First-principles data

formula	symmetry	case	method	remark	result
adsorbed Si₃H₈ on the silicon-terminated (10-12) surface of TaSi₂ already bearing 3.9 N(CH₃)₂ per square nanometer	-	simulation cell of 1.53 nm² in the surface plane	optB88-vdW//rev-vdW-DF2	the same calculation in rev-vdW-DF2 missed its lab check on clean surfaces; an adsorbed state may be short-lived; it may split as it lands; it binds differently on the clean surface	adsorption energy difference from the bare surface (positive if weaker) 0.41 eV
Mg-for-Si substitution at the (113) twin boundary of C54-TiSi₂	-	solute coverage 1.4 nm⁻², axes a < b < c	PBEsol	not checked against measurements	most-stable-site segregation energy, bulk TiSi₂ same-site reference, negative when bound -1.57 eV
the reaction CH3CHCH2* → CH2CHCH2* + H* on Al/Rh-terminated RhAl(110) precovered with 5.9 Al(CH3) per nm²	-	1.01 nm² cell	RPBE//rev-vdW-DF2	the layer rearranges into a higher form than its reference, and a lower one may exist; it binds differently on the clean surface	transition-state energy relative to that on the clean surface, both referenced to the gas phase 3.21 eV
otherwise adsorbate-free AlN(10-10) surface	-	reaction Ga(CH3)3(g) + NH2* → NH(Ga(CH3)2)* + CH4(g) (exchange with a surface group; the two bonds swap partners) at a surface Al atom, H on an adjacent N, 1.23 nm² surface cell	ωB97M-V//r2SCAN+rVV10	not checked against measurements; the reference surface relaxed to a lower form; the surface rearranged as it relaxed	adsorption energy before reaction (negative if bound) -1.84 eV
bare Co(0001)	-	ordered monolayer of the phosphonic acid C12H24F3O3P (R-PO(OH)2 → RPO3H* + ½ H2, R = 12,12,12-trifluorododecyl), 3.81 molecules per nm², 1 per cell	r2SCAN+rVV10 on rev-vdW-DF2 geometries	not checked against measurements; uncertain by about 0.2 μB	ΔM_spin of the FM slab upon adsorption 0.4 μB per molecule
all-amorphous HfO₂-on-InGa₃Zn₂O₈ stack	-	O vacancy with added 2 H (charge +2; 5.9 Å into the amorphous InGa3Zn2O8 from the interface; nearest its centre are H at 1.0 Å, O at 1.7 Å and H at 1.8 Å) in a stack	PBEsol on HSE06 geometries	atoms' shifts narrowly missed their lab check; one small model of the interface; includes a wider rearrangement of the stack; atoms move off their sites; the passivant doesn't stay bonded at the defect	defect-induced O 1s core-level binding-energy shift without final-state effects, for an individual atom 1.7 Å from the defect centre 2.16 eV; defect-induced O 1s core-level binding-energy shift without final-state effects, for an individual atom 2.0 Å from the defect centre 0.05 eV; defect-induced Ga 2p core-level binding-energy shift without final-state effects, for an individual atom 2.2 Å from the defect centre 0.33 eV; defect-induced Ga 2p core-level binding-energy shift without final-state effects, for an individual atom 2.4 Å from the defect centre 0.64 eV; defect-induced O 1s core-level binding-energy shift without final-state effects, for an individual atom 2.5 Å from the defect centre 1.30 eV; defect-induced Ga 2p core-level binding-energy shift without final-state effects, for an individual atom 2.8 Å from the defect centre 0.69 eV
β-Si3N4(0001) with 6.0 NH2 and 6.0 NH per nm²	-	band of the antisymmetric N-H stretch of weakly hydrogen-bonded NH2 bonded to Si (one mode per cell) at the reacting site after the step N-H* + Ru(EtCp)(dmpd) → N-Ru(EtCp)* + Hdmpd (dmpd = 2,4-dimethylpentadienyl), 1.5 nm² cell	rev-vdW-DF2	such values missed their lab check in r2SCAN+rVV10; the product may have lower forms	vibrational frequency in the harmonic approximation 3486 cm-1
hexagonal La₂O₃	P-3m1	Si-H pair (Si_La–Hᵢ), charge +1, spin 1/2, about C1 symmetry, nucleus: O with 4 La at 2.32 to 2.43 Å, 4.6 Å from the atom with the most spin	HSE06	this charge is never the stable one; probably depends on the cell's size	isotropic ¹⁷O hyperfine constant A_iso -2.55 MHz; anisotropic ¹⁷O hyperfine coupling constant b (A∥ = a + 2b) -4.23 MHz; eQV_zz/h at the ¹⁷O nucleus 0.98 MHz; electric field gradient asymmetry parameter 0.89; Voronoi spin population of the atom 0.080 electrons; atomic p spin population ρ_p (PAW sphere) 0.016 electrons
monoclinic HfO2	P21/c	Si on Hf's site next to interstitial Cu, charge 0, spin 1/2, about C1 symmetry, nucleus: Si with 3 O at 1.64 to 1.67 Å, 1 Cu at 2.16 Å and 1 Hf at 2.85 Å, part of the defect, 2.16 Å from the atom with the most spin	HSE06	the isotropic part lacks core polarization	²⁹Si Fermi contact term -804 MHz; anisotropic part b of the silicon-29 hyperfine interaction (where A∥ = a + 2b) -34.1 MHz
solid Pt(cod)(Me)Br	-	crystal type: molecular, space group: P212121, formula units per primitive cell: 4	rev-vdW-DF2	-	mass per unit volume 2.740 g/cc; shortest unit-cell edge 6.940 Å; second-smallest lattice parameter, median(a, b, c) 10.958 Å; maximum lattice parameter, max(a, b, c) 12.694 Å; lowest zone-center optical phonon frequency 21 cm-1
Ni2 Si1	Pnma	Ni-site Pt, most stable of the symmetry-inequivalent sites	r2SCAN	not checked against measurements	heat of solution of platinum (references: bulk Pt and bulk Ni) 0.11 eV
alpha-Al₂O₃	R-3c	Al-site Os, charge -2, spin 1/2, about C1 symmetry, nucleus: Al with 6 O at 1.79 to 2.15 Å, 2.59 Å from the atom with the most spin	PBEsol on HSE06 geometries	this charge is never the stable one	²⁷Al C_Q -3.14 MHz; Voronoi spin population of the atom 0.023 electrons
RhH(PF₃)₄(a) → Rh(PF₃)₄(a) + H(a) on the Rh(111) surface with a preadsorbed hydrogen density of 7.6 atoms/nm²	-	simulation cell of 1.57 nm² in the surface plane	harmonic transition-state theory on r2SCAN+rVV10//rev-vdW-DF2	the same calculation in rev-vdW-DF2 missed its lab check on clean surfaces' barriers; the slab's lower magnetic state isn't used; may be too fast, as any rise to the separated fragments isn't counted	log10 of the forward rate constant in s⁻¹ at 200 °C 11.4; log10 of the forward rate constant in s⁻¹ at 300 °C 11.7; log10 of the forward rate constant in s⁻¹ at 400 °C 11.9; log10 of the reactive uptake coefficient at 300 °C, excluding site blocking by the layer 0.0
a 2-atom Ta cluster on monolayer MoSe2	-	unreacted with the surface	HSE06+D3(BJ)//r2SCAN+rVV10	the same calculation in r2SCAN+rVV10 missed its lab check; rests on an intact structure that is metastable against reacting with the surface; the flat form isn't level	energy change on going from the flat-lying to the heaped or upright form 1.29 eV
oxygen vacancy (V_O) close to the interface between amorphous Al₂O₃ and amorphous SiO₂	-	1.2 Å into the amorphous Al2O3 from interface 2, total charge +1, reaction: H in the O vacancy → the vacancy + H on a nearby anion	HSE06	one path at one site in one model; may include a change elsewhere in the stack; not checked against measurements	reaction energy (negative = exothermic) 1.26 eV
SiO₂(101) (α-cristobalite, 4.9 single silanols/nm²)	-	reaction O-H* + Ti(OtBu)4 → O-Ti(OtBu)3* + tBuOH (first ligand exchange), periodic cell with a 1.63 nm² cross section	RPBE//r2SCAN+rVV10	r2SCAN+rVV10 missed its lab check on barriers	activation energy from the adsorbed state 0.97 eV; saddle-point energy relative to the reactant asymptote 1.40 eV; E_a,rev (from adsorbed products) -0.05 eV; overall energy barrier including desorption (largest rise from any state to a subsequent one) 1.45 eV
the reaction Ru(C2H5)Cp(CO)2* + O* → Ru(CH3CH)Cp(CO)2* + OH* on Ru(10-15) precovered with 5.9 O per nm²	-	1.69 nm² cell	r2SCAN+rVV10//rev-vdW-DF2	the same calculation in rev-vdW-DF2 missed its lab check on clean surfaces' barriers; the layer rearranges into a higher form than its reference, and a lower one may exist; the search may have missed a lower arrangement of the layer	activation barrier with respect to the separately adsorbed reactants 1.21 eV
wurtzite GaN	P63mc	Fe on Ga's site next to interstitial Be, charge +1, spin 2, about Cs symmetry, nucleus: Ga with 4 N at 1.92 to 1.96 Å, 3.15 Å from the atom with the most spin, mean of 2 alike	HSE06	the isotropic part lacks core polarization	principal value of A(⁶⁹Ga) closest to zero 9.78 MHz; ⁶⁹Ga principal hyperfine coupling constant (second largest in magnitude) 10.4 MHz; ⁶⁹Ga principal hyperfine coupling constant (largest in magnitude) 13.5 MHz
gaseous GaF	-	name: gallium monofluoride	binary-encounter-Bethe (BEB) theory on G0W0 levels//ωB97X-D3(BJ)	this method missed its lab check	peak electron-impact total ionization cross section (TICS) 4.41 Å²
zirconium replacing one tantalum atom 3.3 Å below the nitrogen-terminated (10-11) face of ε-phase TaN	-	-	rev-vdW-DF2	this method missed its lab check on pure metals	substitution energy of Zr for Ta relative to bulk Zr and bulk Ta -0.60 eV
reaction AlCl3* → AlCl2* + Cl* on Al-terminated θ-CuAl2(001) precovered with 2.2 hfac per nm²	-	1.83 nm² cell, hfac: hexafluoroacetylacetonate	optB88-vdW//rev-vdW-DF2	the same calculation in rev-vdW-DF2 missed its lab check on clean surfaces' barriers; the layer rearranges into a lower form than its reference; the surface itself rearranges; counts from the reactant's rearranged layer; the search may have missed a lower arrangement of the layer	activation barrier relative to the adsorbed reactant 0.29 eV
amorphous In-Ga-Zn oxide (In:Ga:Zn = 1:4:1)	-	Ga atom (bonded to 4 O; 3.57 Å from the defect) at an O vacancy holding two H (charge +2; as one H on metal and a hydroxyl; the missing O was bonded to 2 Ga and 1 Zn; nearest metals Ga at 1.8 Å, Ga at 1.9 Å, Zn at 2.6 Å, Ga at 2.9 Å and Ga at 3.7 Å)	r2SCAN	not checked against measurements; a learned potential made the glass; without the cell's charged background, about 0.2 eV higher per unit of positive charge; with the core hole its sign may differ	Ga 1s BE shift (initial state only) vs. mean Ga BE of the defect-free film 0.11 eV; ΔE_B(Ga 1s, initial state) with respect to the same site in the defect-free cell 0.14 eV
C1 Si1	P6₃mc	B interstitial at the C-core 90° basal Shockley partial dislocation, 4H polytype, Burgers vector 1/3⟨1-100⟩, line along ⟨11-20⟩, glide plane (0001), core structure: glide set, with the single-period reconstruction, one defect per 12.3 Å of line	r2SCAN	-	nearest-neighbor distance of B at the dislocation core, charge state -1 1.48 Å; Löwdin atomic charge of B at the dislocation core (defect charge state -1) 0.16 e; distance from the dislocation core center to the most stable site, q = -1 0.3 Å; excess Voronoi volume of its most stable site in the clean dislocation core, for charge state -1 -3.5 %
in-plane Si diffusion in the Σ5 (210)/[001] symmetric tilt GB of BCC Mo	-	-	r2SCAN	this method missed its lab check	migration energy of the substitutional silicon–molybdenum vacancy complex along [001] 1.66 eV; migration energy of the substitutional silicon–molybdenum vacancy complex along [1-20] 2.77 eV; E_m of the Si interstitial/interstitialcy along [001] 1.52 eV